Calculated properties

| Crystal | Space group | System | Theory | Remark | Result |
|---|---|---|---|---|---|
| Ba3Mn2FeO9 | P3m1 | +1.5% biaxial strain in the (0001) plane, other dimensions held | r2SCAN | - | electronic DOS in a window of about ±0.4 eV centered on the Fermi energy 0.466 states/eV per atom; electron spin polarization in an energy window around E_F 31.35 %; maximum atom-resolved spin moment 3.605 μ_B; strain energy 4.861 meV atom⁻¹; average in-plane normal stress (+ tensile, − compressive) 4.441 GPa |
| MnNiSb2 | P-3m1 | - | HSE06 | not the ground state | electronic DOS in a window of about ±0.2 eV centered on the Fermi energy 0.239 states/eV per atom; electron spin polarization in an energy window around E_F 53.43 %; isotropic shear modulus μ (Hill approximation) 35.83 GPa; isotropic Young's modulus in the Voigt–Reuss–Hill (VRH) scheme 93.00 GPa; single-crystal elastic constant C11 131.0 GPa; single-crystal elastic constant C12 67.95 GPa |
| W2VSe6 | C2/m | - | rev-vdW-DF2 | - | average distance from the W site to its 8 nearest neighbors 2.644 angstrom |
| Mg5AgIn | P4/mmm | - | r2SCAN | - | ρ 3.728 g/cm³; average distance from each atom to its closest neighbor 2.864 angstrom; unit-cell parameter a 4.611 angstrom; cell length c 7.213 angstrom; average distance from the Ag site to its 8 nearest neighbors 2.771 angstrom |
| C6H16Al2Cl4N2 | P-1 | at 1.5 GPa | r2SCAN+D3(BJ) | - | hole effective mass m_h* harmonically averaged over directions 2.566 m₀ |
| ZrMn2 | Fd-3m | - | r2SCAN | doubtful | net spin moment 0.92 Bohr magnetons per atom |
| Pb2Zr3O8 | C2/m | - | HSE06 | - | theoretical band gap E_g 4.53 eV |
| Sn6H16O4P2 | P-1 | - | LDA | - | electron effective mass m* 0.51 m₀ |
| carbon ditelluride | P42/mnm | at 0.5 GPa | HSE06+D3 | - | electron effective mass m* 0.57 m₀ |
| MgLa3Ce3Sn | P-4m2 | +1% biaxial strain in the (110) plane | PBEsol | - | net spin moment 0.32 Bohr magnetons per atom |
| sodium manganese dioxide | P2/c | +0.75% uniaxial strain along [001] | r2SCAN | - | net spin moment 0.00 Bohr magnetons per atom |
| HfNbCSi | P-3m1 | - | PET-OMAD-S (machine-learned potential) | - | incompressibility 177 GPa |
| Fe3As | P63/mmc | - | r2SCAN | - | ρ 7.972 g/cm³; average distance from each atom to its closest neighbor 2.516 angstrom; unit-cell parameter a 5.208 angstrom; cell length c 4.299 angstrom; min. NN distance for Fe 2.486 angstrom |
| TaMn3Pd12 | P4/mmm | - | v2-sregTM | - | net spin moment 0.86 Bohr magnetons per atom |
| C6F8O4 | P-1 | -3% uniaxial strain along [100] | HSE06+D3 | - | mean atomic volume 12.2 Å³ per atom |
| Zr3Ta3Ir2 | Pmm2 | - | r2SCAN | - | mean atomic volume 18.2 Å³ per atom |